Computed values

With r²SCAN, we obtain for Hf₄Sn₂N₃ (No. 166) a crystallographic density Dx of 11.83 g cm⁻³, an atomisation energy per atom of 6.42 eV atom⁻¹ and an electronic density of states at the Fermi level N(EF) of 0.359 per eV per atom.
With r²SCAN, we obtain for CsPt₈Si₈ (No. 2) a crystallographic density Dx of 9.78 g cm⁻³, a decomposition energy ΔEd (compound minus competing phases) of 35 meV atom⁻¹, an atomisation energy per atom of 5.55 eV atom⁻¹ and an electronic density of states at the Fermi level N(EF) of 0.18 per eV per atom.
Experimentally, CdTe (F-43m) has a density of 5.86 g/cm³ (300 K) and a cohesive energy of 2.2 eV per atom. With r²SCAN, we obtain for sphalerite-type CdTe a crystallographic density Dx of 5.65 g cm⁻³ and an atomisation energy per atom of 2.24 eV atom⁻¹.
Experimentally, K2Si2O5 (phase not stated) has a density of 2.5 g/cm³. With r²SCAN, we obtain for K₂Si₂O₅ (No. 56) a crystallographic density Dx of 2.44 g cm⁻³, a decomposition energy ΔEd (compound minus competing phases) of 37 meV atom⁻¹ and an atomisation energy per atom of 5.51 eV atom⁻¹.
With r²SCAN, we obtain for Cu17Au5Bi2 (I4/mmm) a crystallographic density Dx of 11.62 g cm⁻³, a decomposition energy ΔEd (compound minus competing phases) of 38 meV atom⁻¹, an atomisation energy per atom of 3.66 eV atom⁻¹ and an electronic density of states at the Fermi level N(EF) of 0.33 per eV per atom.
When Li2Te (Fm-3m) is measured, the density is 3.39 g/cm³ (fluorite, X-ray). With optB86b-vdW, we obtain for antifluorite Li2Te (Fm-3m) a crystallographic density Dx of 3.43 g cm⁻³ and a decomposition energy ΔEd (compound minus competing phases) of -212 meV atom⁻¹.
With r²SCAN, we obtain for NaSc2Ti4Nb4N11 (P-3m1) a crystallographic density Dx of 5.96 g cm⁻³, a decomposition energy ΔEd (compound minus competing phases) of 52 meV atom⁻¹, an atomisation energy per atom of 6.48 eV atom⁻¹ and an electronic density of states at the Fermi level N(EF) of 0.17 per eV per atom.
Calculations on Ca₂C (No. 136) with r²SCAN yield a crystallographic density Dx of 2.14 g cm⁻³, an atomisation energy per atom of 3.71 eV atom⁻¹ and an electronic density of states at the Fermi level N(EF) of 0.172 per eV per atom.
Calculations on NaTlS3 (P-1) with r2SCAN+rVV10 yield a crystallographic density Dx of 4.44 g cm⁻³, a decomposition energy ΔEd (compound minus competing phases) of 42 meV atom⁻¹ and an atomisation energy per atom of 3.05 eV atom⁻¹.
Measurements on SrSc2O4 (Pnma) find a density of 4.59 g/cm³. With r²SCAN, we obtain for SrSc2O4 (Pnma) a crystallographic density Dx of 4.60 g cm⁻³, a decomposition energy ΔEd (compound minus competing phases) of -42 meV atom⁻¹ and an atomisation energy per atom of 6.68 eV atom⁻¹.
With r²SCAN, we obtain for NaCoTiO₄ (No. 2) a crystallographic density Dx of 4.04 g cm⁻³, a decomposition energy ΔEd (compound minus competing phases) of 30 meV atom⁻¹ and an atomisation energy per atom of 5.45 eV atom⁻¹.
With r2SCAN+rVV10, we obtain for YZrGe2 (Amm2) a crystallographic density Dx of 6.61 g cm⁻³, a decomposition energy ΔEd (compound minus competing phases) of 49 meV atom⁻¹, an atomisation energy per atom of 5.52 eV atom⁻¹ and an electronic density of states at the Fermi level N(EF) of 0.35 per eV per atom.
Calculations on BaSr₄O₅ (No. 166) with r2SCAN+rVV10 yield a crystallographic density Dx of 5.36 g cm⁻³, a decomposition energy ΔEd (compound minus competing phases) of 6 meV atom⁻¹ and an atomisation energy per atom of 5.42 eV atom⁻¹.
With HSE, we obtain for K3DySc2O6 (P63/mcm) a crystallographic density Dx of 4.46 g cm⁻³ and a decomposition energy ΔEd (compound minus competing phases) of 15 meV atom⁻¹.
With r²SCAN, we obtain for Ti₈Nb₃SbO₂₆ (No. 1) a crystallographic density Dx of 4.78 g cm⁻³, a decomposition energy ΔEd (compound minus competing phases) of 18 meV atom⁻¹ and an atomisation energy per atom of 6.52 eV atom⁻¹.
With r²SCAN, we obtain for CaNb₂C₃ (No. 12) a crystallographic density Dx of 5.84 g cm⁻³, a decomposition energy ΔEd (compound minus competing phases) of 250 meV atom⁻¹, an atomisation energy per atom of 6.58 eV atom⁻¹ and an electronic density of states at the Fermi level N(EF) of 0.16 per eV per atom.
Calculations on Mg₂Cr₈Ir₄Pd₉Ag (No. 6) with r²SCAN yield a crystallographic density Dx of 10.92 g cm⁻³, a decomposition energy ΔEd (compound minus competing phases) of 29 meV atom⁻¹, an atomisation energy per atom of 4.41 eV atom⁻¹ and an electronic density of states at the Fermi level N(EF) of 0.57 per eV per atom.
With r²SCAN, we obtain for Ti4Pb2C2O (P-3m1) a crystallographic density Dx of 7.85 g cm⁻³, an atomisation energy per atom of 5.81 eV atom⁻¹ and an electronic density of states at the Fermi level N(EF) of 0.535 per eV per atom.
In the lab, KCu4S3 (P4/mmm) shows a density of 4.565 g/cm³ (tetragonal, X-ray density). With r²SCAN, we obtain for KCu₄S₃ (No. 123) a crystallographic density Dx of 4.68 g cm⁻³, a decomposition energy ΔEd (compound minus competing phases) of 3 meV atom⁻¹, an atomisation energy per atom of 3.68 eV atom⁻¹ and an electronic density of states at the Fermi level N(EF) of 0.42 per eV per atom.
Experiment gives YVO4 (I41/amd) a density of 4.22 g/cm³ (298 K). Calculations on scheelite-type YVO₄ with r²SCAN yield a crystallographic density Dx of 4.78 g cm⁻³, a decomposition energy ΔEd (compound minus competing phases) of 24 meV atom⁻¹ and an atomisation energy per atom of 6.63 eV atom⁻¹.
Calculations on PrPd₃Be₂ (No. 12) with r²SCAN yield a crystallographic density Dx of 8.34 g cm⁻³, a decomposition energy ΔEd (compound minus competing phases) of 110 meV atom⁻¹ and an electronic density of states at the Fermi level N(EF) of 0.40 per eV per atom.
As measured, GeTe (Fm-3m) has a density of 5.97 g/cm³ (NaCl type, solid at the melting point). Calculations on rocksalt GeTe with rev-vdW-DF2 yield a crystallographic density Dx of 6.21 g cm⁻³.
Calculations on Zr2Nb3N6 (P63/mcm) with r²SCAN yield a crystallographic density Dx of 6.98 g cm⁻³, a decomposition energy ΔEd (compound minus competing phases) of -52 meV atom⁻¹, an atomisation energy per atom of 6.97 eV atom⁻¹ and an electronic density of states at the Fermi level N(EF) of 0.20 per eV per atom.
With r²SCAN, we obtain for CuZnSc₂GaO₆ (No. 12) a crystallographic density Dx of 4.90 g cm⁻³, a decomposition energy ΔEd (compound minus competing phases) of 23 meV atom⁻¹ and an atomisation energy per atom of 5.62 eV atom⁻¹.
Calculations on Ca₃Cu₂ (No. 148) with r²SCAN yield a crystallographic density Dx of 3.05 g cm⁻³, an atomisation energy per atom of 2.88 eV atom⁻¹ and an electronic density of states at the Fermi level N(EF) of 0.582 per eV per atom.
With r2SCAN+rVV10, we obtain for CsKAu2 (Pmmn) a crystallographic density Dx of 6.80 g cm⁻³, a decomposition energy ΔEd (compound minus competing phases) of 16 meV atom⁻¹ and an atomisation energy per atom of 2.62 eV atom⁻¹.
With r²SCAN, we obtain for CsKCuPO₄ (No. 14) a crystallographic density Dx of 3.82 g cm⁻³ and an atomisation energy per atom of 4.55 eV atom⁻¹.
Calculations on CsGdF₄ (No. 62) with r²SCAN yield a crystallographic density Dx of 6.09 g cm⁻³, a decomposition energy ΔEd (compound minus competing phases) of 22 meV atom⁻¹ and an atomisation energy per atom of 5.29 eV atom⁻¹.
With r²SCAN, we obtain for Fe₅Al₈ (No. 87) a crystallographic density Dx of 4.77 g cm⁻³, a decomposition energy ΔEd (compound minus competing phases) of 72 meV atom⁻¹, an atomisation energy per atom of 4.18 eV atom⁻¹ and an electronic density of states at the Fermi level N(EF) of 0.35 per eV per atom.
With r²SCAN, we obtain for Mg₃Al₂As₄ (No. 111) a crystallographic density Dx of 3.39 g cm⁻³, a decomposition energy ΔEd (compound minus competing phases) of 171 meV atom⁻¹ and an atomisation energy per atom of 3.19 eV atom⁻¹.
Calculations on AcRh₂Ge (No. 63) with r²SCAN yield a crystallographic density Dx of 9.91 g cm⁻³, a decomposition energy ΔEd (compound minus competing phases) of 210 meV atom⁻¹, an atomisation energy per atom of 5.24 eV atom⁻¹ and an electronic density of states at the Fermi level N(EF) of 0.53 per eV per atom.
Calculations on MgZr₂N (No. 194) with r²SCAN yield a crystallographic density Dx of 5.05 g cm⁻³, an atomisation energy per atom of 5.45 eV atom⁻¹ and an electronic density of states at the Fermi level N(EF) of 0.464 per eV per atom.